Calculated properties

r²SCAN ΔSCF on HSE06 geometries run on SiO2 film on the Si(001) substrate, Si atom (bonded to 1 N at 1.72 Å and 3 Si at 2.34 to 2.42 Å; bonded to the added N; 0.7 Å into the Si from the interface) at a Si dangling bond (backed by three Si, a model of the Pb1 centre) with added NH2 (charge 0; 0.6 Å into the amorphous SiO2 from the interface) in a stack (remark: atoms' shifts narrowly missed their lab check; one small model of the interface; the frozen core made Si's shifts 12% too large in test molecules) finished: Si 2p core-level shift relative to the mean binding energy inside defect-free Si = 0.47 eV
r²SCAN ΔSCF run on diamond cubic Si (Fd-3m), Se on Si's site next to Se on Si's site, charge +2, atom: Si with 3 Si at 2.32 to 2.36 Å and 1 Se at 2.39 Å, 2.4 Å from the defect (remark: such values missed their lab check; one k-point can split like atoms by about 0.3 eV; the frozen core may make Si's shifts 10 to 20% too large) finished: Si 2p core-electron binding energy shift (ΔCEBE) relative to the pristine lattice = 1.26 eV, Si 2p BE shift due to initial-state effects, relative to the perfect lattice = 1.27 eV, final-state contribution to the Si 2p core-level shift relative to the perfect crystal = -0.01 eV
HSE06 ΔSCF run on SiO2 on the polar planes of SiC (4H polytype, model 4), Si atom (bonded to 1 O at 1.65 Å and 3 C at 1.87 to 1.91 Å; 0.7 Å into the 4H-SiC from the interface at the Si face (0001) of 4H-SiC) in a stack (remark: atoms' shifts narrowly missed their lab check; one small model of the interface; the frozen core made Si's shifts 12% too large in test molecules) finished: Si 2p XPS peak shift toward higher binding energy from the average position inside the 4H-SiC = 0.62 eV